Calculated properties

- Co4Ca2B4ON (Cmmm, no. 65): DFT (LDA) DOS near E_F (about ±0.4 eV) 0.544 states/eV per atom
- Fr2PI3Br2 (Cm, no. 8): BEEF-vdW maximum zone-centre phonon frequency ω_max of the modelled cell 342.4 cm-1, energy relative to the composition-weighted average of Fr2PBr5 and Fr2PI5 in their I4mm forms 5.169 meV/atom
- Al4Ga2PdLa (P4/mmm, no. 123): DFT (PBEsol) volume per atom 18.6 Å^3/atom
- LaPtBiO6 (P312): DFT (LDA) (remark: doubtful) hole effective mass (harmonic mean over directions) 1.833 m_e
- ordered YP0.25Sb0.75 (Cmmm, no. 65): PET-OMAD-S (machine-learned potential) (remark: without LO-TO splitting) highest optical phonon frequency at Γ 234 cm-1
- Ti2SiC (R3m, no. 160): vdW-DF2 volume per atom 13.7 Å^3/atom
- AuSiAs (R3m, no. 160): TASK (remark: doubtful) hole effective mass (harmonic mean over directions) 0.202 m_e
- HfSiC2 (P63mc), at 5 GPa: MS2 theoretical minimum vertical band gap 1.217 eV
- HfVWSi6 (Fmm2): optB88-vdW DOS near E_F (about ±0.2 eV) 0.248 states/eV per atom
- CdZnS2 (P-4m2), at 1 GPa: MS2 theoretical minimum vertical band gap 1.792 eV
- CuSnO2 (P63/mmc): DFT (r2SCAN) (remark: without LO-TO splitting) highest optical phonon frequency at Γ 517 cm-1
- ordered In0.5Ga0.5P (P3m1, no. 156), 1 GPa: DD-r2SCANH theoretical E_gap 1.55 eV [expt.: In0.5Ga0.5P (alloy, F-43m) at ambient pressure: band gap 1.98 eV]